{"formula": "Sr3Pd4Bi2Sb2", "sg": "P-3m1", "case": "neutral Pd vacancy (3-fold site), 44-atom cell", "xc": "hybrid DFT (HSE06)", "mean density of states in a window of roughly ±0.4 eV centred on EF [states/eV per atom]": 0.270}